Simulation summary

noncentrosymmetric orthorhombic Pca2₁ polymorph of Hf₀.₅Zr₀.₅O₂, (011) film with ε_xx = ε_yy = +3% in the film plane, one Hf₁₆Zr₁₆O₆₄ SQS supercell, all polar units switched together via the tetragonal phase by r2SCAN+rVV10 (remark: the tetragonal structure is distorted) -> cell volume per cation at the saddle point 34.95 Å³, computed electronic band gap (at the transition state) 4.9 eV
Sc/P co-substituted Pca2₁ Hf₀.₅Zr₀.₅O₂ (Sc on 3.12% of cation sites, P on 3.12% of cation sites), σ = 0, Hf₁₅Zr₁₅ScPO₆₄ SQS (one configuration), homogeneous P reversal through P4_2/nmc by r2SCAN+rVV10 (remark: the tetragonal structure is distorted) -> cell volume per cation at the saddle point 33.65 Å³, computed electronic band gap (at the transition state) 4.3 eV
antipolar o-ZrO₂ (Pbca), epitaxially strained to the (011) plane of the polar phase at +1% biaxial strain, in its own lowest-energy orientation by r2SCAN+rVV10 -> volume per cation site 34.11 Å³, mean of the two in-plane normal stresses (positive in tension) 4.8 GPa
NaCl-type Zn₀.₆₇Mg₀.₃₃O with Ge on 4.17% of cation sites, compensated by 4.17% cation-site vacancies, stress-free, Zn₂₈Mg₁₆Ge₂O₄₈ SQS supercell, one configuration by r2SCAN+rVV10 -> volume per cation site 18.90 Å³
Y/W co-substituted Pca2₁ Hf₀.₅Zr₀.₅O₂ (Y on 6.25% of cation sites, W on 3.12% of cation sites), σ = 0, Zr₁₅Hf₁₄Y₂WO₆₄ SQS (one configuration), homogeneous P reversal through P4_2/nmc by r2SCAN+rVV10 -> cell volume per cation at the saddle point 34.00 Å³, computed electronic band gap (at the transition state) 3.2 eV
Sc-doped polar orthorhombic HfO₂ (Pca2₁) with Sc on 6.25% of cation sites and charge-compensating vacancies on 1.56% of O sites, (111) film with ε_xx = ε_yy = 0% in the film plane, one Hf₃₀Sc₂O₆₃ SQS supercell, homogeneous reversal, former spacer layers carrying the polarization afterwards and former polar layers acting as spacers by r2SCAN+rVV10 -> cell volume per cation at the saddle point 33.01 Å³, computed electronic band gap (at the transition state) 4.5 eV
Gd-doped polar orthorhombic HfO₂ (Pca2₁) with Gd on 12.5% of cation sites and charge-compensating vacancies on 3.12% of O sites, (111) film, equibiaxial strain -2%, one SQS realization (Hf₂₈Gd₄O₆₂), lowest unconstrained path found for polarization switching in 32 f.u. by r2SCAN+rVV10 (remark: 4f levels left out) -> cell volume per cation at the saddle point 33.46 Å³, computed electronic band gap (at the transition state) 4.1 eV
wurtzite GaN co-doped with Ca (12.5% of cation sites) and Ge (12.5% of cation sites), stress-free, Ga₃₆Ca₆Ge₆N₄₈ SQS supercell, one configuration by r2SCAN+rVV10 -> volume per cation site 23.92 Å³, axial ratio c/a 1.615, average internal cell parameter u, in units of c 0.3790